the aqueous cleavage of the Si-N bond of Si(NH2)2(OH)-NH2 (a cluster model of silicon nitride) by water (helped by NH3), 3 further explicit waters, etchant at 1 mol/L, direct path with no adduct by r2SCAN-D4/SMD//B3LYP-D4 (remark: this method missed its lab check) => ΔG of the reactant complex vs. separated reactants (25 °C) 8.0 kJ/mol, Gibbs energy of activation Δ‡G at 25 °C referenced to the separated reactants (Si–O bond making, Si–N bond breaking, hydrogen transfer) 48.5 kJ/mol, ΔG of the product complex vs. separated reactants (25 °C) -48.6 kJ/mol